Computed values

ZnCoPdO4 (Imma) was studied in r²SCAN+U, where its hole mass along the b-axis equals 4.4 m₀, its m*h,a equals 5.1 m₀ and its hole effective mass along c equals 6.2 m₀. Within r²SCAN+U, BiCoIrO6 (P42nm) is found to have a hole effective mass mh* in the (001) plane of 4.9 m₀ and a hole effective mass along c of 44 m₀. K2TaPN4 (I-4) was studied in r²SCAN, where its hole effective mass mh* in the (001) plane equals 0.97 m₀ and its hole effective mass along c equals 1.6 m₀. NaAg2SeCl8 (P2/m) was studied in r²SCAN+rVV10, where its mh* at 3° from [101] equals 0.95 m₀, its hole mass along the b-axis equals 3.7 m₀ and its mh* at 6° from [10−1] equals 24 m₀. Within r²SCAN, Na2SrThO4 (P2/m) is found to have an effective hole mass mh parallel to [10−1] of 1.9 m₀, a mh* at 3° from [101] of 5.4 m₀ and a hole mass along the b-axis of 5.7 m₀. Rb2RhTe3O12 (R-3m) was studied in r²SCAN, where its hole effective mass mh* in the (001) plane equals 4.6 m₀ and its hole effective mass along c equals 1.4 m₀. Ba4P2O (Cmce) was studied in r²SCAN+rVV10, where its hole effective mass along c equals 0.77 m₀, its m*h,a equals 1.2 m₀ and its hole mass along the b-axis equals 1.2 m₀. Rb3(O2)F2 (Immm) was studied in r²SCAN, where its hole mass along the b-axis equals 2.9 m₀. Within r²SCAN+U, CdCr2SnO6 (R3) is found to have a hole effective mass mh* in the (001) plane of 8.7 m₀ and a hole effective mass along c of 20 m₀. Within r²SCAN+rVV10, Bi3AsSe3 (P21/m) is found to have a hole mass along the b-axis of 0.079 m₀, a hole effective mass at 5° from the normal to the bc plane of 0.34 m₀ and a hole effective mass mh* at 5° from [001] of 0.65 m₀. Within r²SCAN+U, perovskite CdVO3 is found to have a hole effective mass along c of 3.4 m₀, a hole mass along the b-axis of 3.4 m₀ and a m*h,a of 3.7 m₀. Within r²SCAN, Na5AgS3 (C2/c) is found to have a hole effective mass along c of 0.81 m₀, a hole mass along the b-axis of 3.9 m₀ and a mh* normal to the bc plane of 18 m₀. Within r²SCAN+rVV10, Tl2SbOF5 (I4mm) is found to have a hole effective mass mh* in the (001) plane of 0.96 m₀. CsCuNpSe3 (Cmcm) was studied in r²SCAN+rVV10, where its m*h,a equals 0.75 m₀, its hole effective mass along c equals 1.8 m₀ and its hole mass along the b-axis equals 36 m₀. K3Sm3HfS8 (R-3m) was studied in r²SCAN+rVV10, where its hole effective mass mh* in the (001) plane equals 0.62 m₀ and its hole effective mass along c equals 7.7 m₀. Bi6MgO4(AsO4)4 (P-1) was studied in r²SCAN, where its mh* at 10° from [111] equals 3.1 m₀, its mh* at 20° from [1−11] equals 5.2 m₀ and its mh* at 19° from [10−1] equals 11 m₀.